{"compound": "GaAlSb2", "space_group": "P-4m2", "method": "DFT (r2SCAN)", "m_e* [mₑ]": 0.13}
{"compound": "smithsonite (ZnCO3)", "space_group": "R-3c", "method": "DFT-PBE", "m_e* [mₑ]": 0.67}
{"compound": "cubic BAs", "space_group": "F-43m", "system": "+1.2% biaxial strain in the (001) plane", "method": "DFT-PBEsol", "m_e* [mₑ]": 0.30}
{"compound": "Ruddlesden-Popper Ba2SnO4", "space_group": "I4/mmm", "system": "+0.8% uniaxial strain along [001]", "method": "optB88-vdW", "m_e* [mₑ]": 0.37}
{"compound": "K4H3Br", "space_group": "Pm-3m", "method": "rSCAN", "m_e* [mₑ]": 0.55}
{"compound": "Ba4Se3S", "space_group": "Pm-3m", "method": "PBE+D3(BJ)", "m_e* [mₑ]": 0.37}
{"compound": "antifluorite Rb2Se", "space_group": "Fm-3m", "method": "DFT (r2SCAN)", "m_e* [mₑ]": 0.33}
{"compound": "rock-salt CaTe", "space_group": "Fm-3m", "system": "at 0.5 GPa", "method": "DFT (r2SCAN)", "m_e* [mₑ]": 0.36}